Computed values

[LAK with a full core hole on r²SCAN geometries] amorphous In-Ga-Zn oxide (In:Ga:Zn = 5:1:6), O atom (neighbours Zn at 1.96 Å (which has 5 O), In at 2.09 Å (5 O), In at 2.14 Å (5 O), In at 2.40 Å (6 O)), defect-free, quenched sample 7, rearranged to a lower form, 1 eV broadening, energy scale calibrated to ZnO's measured peak (remark: such values missed their lab check; a learned potential made the glass): peak energy of the O K-edge absorption (5th of 5 peaks) = 546.9 eV
[DFT (r2SCAN)] indium phosphide (F-43m), ordered alloy with S substituting for 1 of 8 P atoms, In₈P₇S (F-43m), uncharged cell, stretched in the [111] direction with all other strains free to relax: transverse strain (along [1-10], at 13.8% tensile strain) = -2.7 %, transverse strain (along [1-10], at 14.4% tensile strain) = -2.7 %, transverse strain (along [1-10], at 14.7% tensile strain) = -2.7 %, transverse strain (along [1-10], at 15% tensile strain) = -2.7 %
[r²SCAN+rVV10] (111) surface of CdF₂, reaction CdBr2* → Cd vacancy + CdBr2(g) at a top Cd atom (originally bonded to 7 F), lateral cell area of 1.50 nm² (remark: not checked against measurements): desorption energy of the etch product = 4.60 eV
[hybrid DFT (HSE06)] magnesium and tantalum co-doped tetragonal-phase Hf₀.₅Zr₀.₅O₂ (P42/nmc), at 6.25% and 12.5% of cation sites, respectively, fully relaxed Hf₁₃Zr₁₃Ta₄Mg₂O₆₄ supercell, one special quasi-random structure (remark: the same calculation in r2SCAN+rVV10 missed its lab check; the tetragonal cell is distorted, and is tetragonal only on average): mean static permittivity (at fixed strain) = 58.3, lowest principal static permittivity (at fixed strain) = 19.5, middle principal static permittivity (at fixed strain) = 52.9, highest principal static permittivity (at fixed strain) = 102.6
[r²SCAN+rVV10] H₂ adsorbed on the clean m-HfO₂(001) surface, molecular adsorbate, areal density 0.95 nm⁻² (remark: the surface is metastable, as it has a lower form): net Bader charge on the adsorbate = 0.01 e, vacuum level shift on adsorption = -0.16 eV
[a mean-field microkinetic model on optB88-vdW//rev-vdW-DF2 (worse than guessing on published processes)] thermal ALD of Ni on Ni(111) using Ni(EtCp)2 followed by O₂, doses: 10 Pa for 2 s then 100 Pa for 10 s, with 5 s purges (remark: this model missed its lab check; the growth of metal is probably false, as such processes give oxides; the model has no sink for the precursor's carbon, so any that stays limits growth; saturation is unsure, as dense layers rebuild the surface; self-limited growth): net Ni growth per cycle (200 °C) = 1.9 atoms/nm², net Ni growth per cycle (300 °C) = 2.0 atoms/nm², net Ni growth per cycle (400 °C) = 2.4 atoms/nm²
[DFT (PBEsol)] clean α-Al₂O₃(0001) surface, band of the C-H stretch of CH3 bonded to N (the lower in wavenumber of 2 such; 4 modes per cell) at the reacting site after the step SiMe2(NMe2)2 → SiMe2(NMe2)* + NMe2*, lateral cell size 1.4 nm² (remark: such values missed their lab check in r2SCAN+rVV10; other bonds also changed, which the equation doesn't show; the product may have lower forms): harmonic wavenumber (intensity-weighted mean) = 2829 cm-1
[DFT-LDA] wurtzite ZnO with 25% Na and 25% Al on the cation sublattice, unstressed, one Zn₂₄Na₁₂Al₁₂O₄₈ SQS, +P to −P along the lowest unconstrained path located, 48 f.u. switched (remark: not checked against measurements): switching barrier = 23.9 meV per formula unit
[ωB97M-V/SMD//B3LYP-D4] cleavage of the Si–O bond by aqueous HF₂⁻ in the SiF₃-OSi(OH)₃ cluster model of SiO₂, 2 additional explicit water molecules, 1 M etchant, associative mechanism (remark: this method missed its lab check): electronic energy of the fourth transition state relative to the separated reactants (Si-O breaks) = -102.3 kJ/mol, electronic energy of the product complex relative to the separated reactants = -130.9 kJ/mol
[DFT (r2SCAN)] zinc blende gallium phosphide, gallium-site vacancy next to gallium-site zinc (V_Ga–Zn_Ga), most stable configuration on the diffusion path (remark: the pair may not be bound; a rival form or path lies close; an unsure charge correction; not checked against measurements): relaxation volume (charge -4, Fermi level at the valence band top) = -10.6 Å³, relaxation volume (charge -4, Fermi level at the conduction band bottom) = 1.6 Å³
[HSE06 + transition-state theory with a kT/h prefactor] Ga DB (As_2O back-bonded) near Al₂O₃/In₀.₅Ga₀.₅As(001) with cation termination, 0.5 Å into the In0.5Ga0.5As from interface 1, the upper cation-terminated (001) face of In0.5Ga0.5As against Al2O3, total charge 0, reaction: Ga-H + H′2 → Ga-H′ + HH′ (remark: one path at one site in one model; not checked against measurements): log10 of the zero-point-corrected forward rate per second (at 125 °C) = -3.8, log10 of the zero-point-corrected forward rate per second (at 400 °C) = 3.3, log10 of the zero-point-corrected reverse rate per second (at 125 °C) = -2.9, log10 of the zero-point-corrected reverse rate per second (at 400 °C) = 3.8
[DFT (r2SCAN)] α-Ga2O3 (R-3c) with Cl on 4.17% of the O sites (2.6×10²¹ cm⁻³), periodic array of neutral dopants, at the undoped r2SCAN lattice, no spin-orbit coupling (remark: not checked against measurements): shift of the valence band edge on doping (aligned at the host's cores) = -0.030 eV, spectral weight kept by the valence band edge = 93 %, share of the valence band edge on Cl = 3.3 %, shift of the conduction band edge on doping (aligned at the host's cores) = 0.021 eV, spectral weight kept by the conduction band edge = 97 %, share of the conduction band edge on Cl = 1.8 %
[rev-vdW-DF2 on r²SCAN+rVV10 geometries] organosilicate glass (SiCOH) with one methyl group to each Si (modelled as Si22C22O33H66), reaction Si-O + CH3OH → Si-OCH3 + H-O of one molecule with one Si-O bond, at one 1.64 Å bond picked for a low transition state, with the attacked Si bonded to 3 O and 1 C, and the leaving O to 2 Si at an angle of 127° to the bond (remark: not checked against measurements; the glass is a bond-switching model): energy of the molecule beside the bond before it reacts (relative to the free gas and the empty glass) = -0.56 eV
[r²SCAN+rVV10] Si(100)-(2×1), with one NH2 and one H on each dimer, and every NH2 on the same side of the row, reaction N-H* + SiH2Cl2 → N-SiH2Cl* + HCl (first ligand exchange), 1.18 nm² cell (remark: not checked against measurements): adsorption energy before reaction (negative if bound) = -0.41 eV
[rev-vdW-DF2] clean Ag(111), band of the skeletal bend at N bonded to two Ag and two C (mixed with the rock of CH3 bonded to N; one mode per cell) at the reacting site after the step SiMe3(NMe2) → SiMe3* + NMe2*, lateral cell size 1.2 nm² (remark: not checked against measurements; the product may have lower forms): infrared intensity (per cell, field normal to the surface) = 0.1 km/mol
[hybrid DFT (HSE06)] rutile tin dioxide, tin-site vacancy next to tin-site tantalum (V_Sn–Ta_Sn), ground-state structure at each charge state q (remark: the supercell may bias an open shell's anisotropy; not checked against measurements): slope of the formation energy with tensile biaxial strain in the (001) plane (charge -2, Fermi level at the valence band top) = -177 meV/%, slope of the formation energy with tensile strain under uniaxial stress along [100] (charge -2, Fermi level at the valence band top, minimum over orientations) = -47 meV/%, slope of the formation energy with tensile strain under uniaxial stress along [100] (charge -2, Fermi level at the valence band top, maximum over orientations) = -27 meV/%
[rev-vdW-DF2] the reaction cyclo[C(CH)CCHCHCH]* → cyclo[C(CH)CCCHCH]* + H* on Al-terminated Ni2Al3(10-11) (remark: not checked against measurements): reaction energy (each species adsorbed separately) = 0.02 eV
[RPBE] indium arsenide (F-43m), uniaxial strain ε_zz, z ⊥ (100), ε_xx = ε_yy = ε_xy = 0: true tensile stress (at 1.2% tensile strain) = 0.77 GPa, true tensile stress (at 3% tensile strain) = 1.89 GPa, true tensile stress (at 6% tensile strain) = 3.62 GPa, true tensile stress (at 9% tensile strain) = 5.19 GPa, true tensile stress (at 12% tensile strain) = 6.59 GPa, true tensile stress (at 15% tensile strain) = 7.83 GPa
[r²SCAN+rVV10 + harmonic transition-state theory on rescaled r²SCAN geometries and vibrations] iridium monosilicide (Pnma), Sᵢ migration, S kicks out Si and occupies its site en route, parallel to [001], the direction of fastest transport (remark: not checked against measurements; one saddle of the network is mostly a move of host atoms, with an assumed prefactor; most of the impurity would be trapped at vacancies, so a measured diffusivity would be lower): log10 of the diffusivity in m²/s (100 °C) = -30.7, log10 of the diffusivity in m²/s (400 °C) = -19.6, log10 of the diffusivity in m²/s (800 °C) = -14.5, activation energy of diffusion (Arrhenius slope at 400 °C) = 1.83 eV, log10 of the diffusion prefactor D0 in m²/s (400 °C) = -5.9
[hybrid DFT (HSE06)] wurtzite gallium nitride (P6₃mc), gallium-site iron next to nitrogen-site arsenic (Fe_Ga–As_N), charge 0, spin 5/2, about C3v symmetry, nucleus: Ga with 4 N at 1.94 to 1.96 Å, 3.22 Å from the atom with the most spin, mean of 6 alike (remark: the isotropic part lacks core polarization): isotropic ⁶⁹Ga hyperfine coupling a = 7.47 MHz, axial ⁶⁹Ga hyperfine coupling b (A∥ = a + 2b) = 0.96 MHz
[r²SCAN+rVV10] amorphous Si2N2O with 1.7 NH2, 3.4 OH and 3.4 NH per nm², etch step (*NH)2(*O)SiF + HF(g) + H2O(g) → (*NH)2SiF2 + *OH + H2O(g) (HF breaking the Si-O back bond, with H2O as the proton's relay), at the Si that starts bonded to F at 1.59, O at 1.64, N at 1.69 and N at 1.71 Å, whose 1.64 Å bond breaks, 1.18 nm² cell (remark: a proton is already shared or passed in the adsorbed state; one patch of a glass that a learned potential made; one site of one small amorphous model; the surface is metastable, as it has a lower form): zero-point correction to the activation barrier (from the adsorbed state) = 0.02 eV, zero-point correction to the co-adsorption energy of both molecules before reaction = 0.16 eV
[r²SCAN+rVV10] one Ti adatom at the A step of Pt(111), the step with a square microfacet (remark: this method missed its lab check on barriers; the program warned about an electronic state; the slab's magnetism may be an artefact): barrier for descending the step by a hop, from its upper edge = 0.861 eV, Ehrlich-Schwoebel barrier by a hop (descent saddle less terrace saddle) = 0.715 eV, barrier for descending the step by exchange, from its upper edge = 0.113 eV
[PBEsol at r²SCAN's lattice] zinc telluride (F-43m), tellurium-site phosphorus (P_Te), charge -1, Td symmetry, local vibrational mode: the 2nd highest of 2, mostly of atoms other than the defect's P (remark: may lie within the host's longitudinal optical band): harmonic wavenumber (64-site cell, one k-point) = 203 cm-1
[ωB97M-V//ωB97X-D3(BJ)] gas-phase ion-pair formation e⁻ + Ir(NMe2)3 → Ir(NMe2)2⁻ + NMe2⁺ (rearranged) + e⁻ (remark: not checked against measurements): thermochemical threshold energy at 0 K = 7.61 eV